DFT results

We ran WC on La(Sr) in AgAl4Pt3Sr2 in #115 (1 in 8) and found that its average DOS within approximately ±0.4 eV of the Fermi level is 0.562 states/eV per atom.
When Si substituting for C in rock-salt TiC in Fm-3m (1 in 27) is calculated with PBEsol, the average DOS within approximately ±0.4 eV of the Fermi level is 0.175 states/eV per atom.
We ran PBEsol on an AsBiCa2(110) slab in #123 (12.5 Å film) and found that its surface energy γ is 0.55 J m-2.
We ran PET-OMat-S (machine-learned potential) on Ni(Pt) in Ca2Pt3Sn in #166 (1 in 12) and found that its substitution energy E_sub is 1.06 eV.
When Ag3CuHf2P4 in #8 is calculated with r2SCAN (remark: doubtful: the cell and its end members may not have kept one structure), the mixing enthalpy with respect to P-3m1 Cu2HfP2 and P-3m1 Ag2HfP2 is 11.21 meV per atom.
We ran r2SCAN on a neutral Sn vacancy (next to 3 Ge and 1 Sn) in Sn2GeSi in Cm (24-atom cell) and found that its average DOS within approximately ±0.4 eV of the Fermi level is 0.177 states/eV per atom.
We ran PBE0+SOC on LuNaRhSb in #44 and found that its average volume per atom is 18.9 Å3/atom.
We ran TASK on P(Se) in a sheet of BSe2Ta2 (1 in 14) (remark: doubtful) and found that its work function Φ is 5.07 eV.
When Al8Co3Cu2 in #65 is calculated with HISS, the average DOS within approximately ±0.4 eV of the Fermi level is 0.222 states/eV per atom.
When In substituting for Sn in Sc3Ir2NiSn3 in P-62m (16.7% In) is calculated with WC, the average DOS within approximately ±0.4 eV of the Fermi level is 0.429 states/eV per atom.
We ran r²SCAN+rVV10 on Pt7Ge in Fm-3m and found that its average DOS within approximately ±0.4 eV of the Fermi level is 0.905 states/eV per atom.
When Cr(Ga) in chalcopyrite copper gallium telluride (1 in 10) is calculated with r²SCAN+rVV10 (remark: doubtful: it includes the strain energy of another functional's geometry), the substitution energy E_sub is 0.96 eV.
When ordered Sn0.25Ge0.75Se2 in #5 is calculated with SCAN (remark: doubtful: it includes the strain energy of another functional's geometry), the heat of formation is -0.29 eV per atom.
When v(Ga)^{0} in CaGa2Rh3 in #191 (36-atom cell) is calculated with LDA, the average DOS within approximately ±0.4 eV of the Fermi level is 0.669 states/eV per atom.
When a Fe4Ni5Pd(110) slab in #47 (6.1 Å film) is calculated with HSE06, the magnetization M is 1.69 Bohr magnetons per atom.
When a B2Nb3(101) slab in #127 (8.7 Å film) is calculated with HSE06 (remark: doubtful: it includes the strain energy of another functional's geometry), the surface energy γ is 3.64 J m-2.
We ran N12 on a S2SiTe3Y6(100) slab in #12 (10.0 Å film) (remark: doubtful: it includes the strain energy of another functional's geometry) and found that its surface energy γ is 1.21 J m-2.
When the (100) surface of YbRu2Si2 in I4/mmm (8.3 Å film) is calculated with r2SCAN, the surface energy γ is 2.22 J m-2.
When a Cl6NbRb(11-20) slab in #148 (14.1 Å film) is calculated with N12-SX, the computed energy gap is 3.46 eV.
We ran HSE06 on the (10-10) surface of ZrPd4Al3 in R-3m (3.8 Å film) (remark: doubtful: it includes the strain energy of another functional's geometry) and found that its surface energy γ is 1.66 J m-2.
When an AlCaIr2Nb(100) slab in #119 (4.1 Å film) is calculated with LDA, the work function Φ is 3.50 eV.
We ran r2SCAN on Rh(Ru)^{0} in Rh3Ru in #139 (32-atom cell) and found that its average nearest-neighbor outward relaxation at the defect site is 0.012 Å and its displacement d_max of the most displaced host atom is 0.014 Å.
When Co(Rh) in Ca2PtRh3 in #166 (1 in 12) is calculated with optB88-vdW (remark: doubtful: it includes the strain energy of another functional's geometry), the substitution energy E_sub is 0.69 eV.
We ran r2SCAN on v(Mg)^{0} (site 2 of 2) in magnesium sulfide in #59 (72-atom cell) and found that its average nearest-neighbor outward relaxation at the defect site is 0.127 Å and its displacement d_max of the most displaced host atom is 0.299 Å.
We ran r2SCAN on In3ScSe6Y2 in #12 and found that its heat of formation is -1.46 eV per atom.
We ran HSE06 on O(N) (next to 4 Hf and 2 W) in HfN2W3 in #99 (1 in 8) and found that its average DOS within approximately ±0.4 eV of the Fermi level is 0.243 states/eV per atom.
We ran MS-B86bl on a CaNiP2Pd(100) slab in #119 (8.0 Å film) (remark: doubtful: it includes the strain energy of another functional's geometry) and found that its surface energy γ is 0.96 J m-2.
When Cu6LaNi6 in #12 is calculated with r2SCAN, the average DOS within approximately ±0.4 eV of the Fermi level is 0.791 states/eV per atom.
We ran LAK on O(i)^{0} in AlPd6Ta in #123 (32-atom cell) and found that its average DOS within approximately ±0.4 eV of the Fermi level is 0.264 states/eV per atom.
When Ge(Sn)^{0} in ordered Sn0.125Ge0.625Si0.25 in #6 (32-atom cell, from the pure elements) is calculated with PET-MAD-S 1.6 (machine-learned potential), the E_form is -0.33 eV.
We ran rVV10 on Nb4Ni2S8Se3Te in #1 and found that its heat of formation is -0.82 eV per atom.
When HfN3NbTi in #156 is calculated with r2SCAN, the average volume per atom is 10.6 Å3/atom.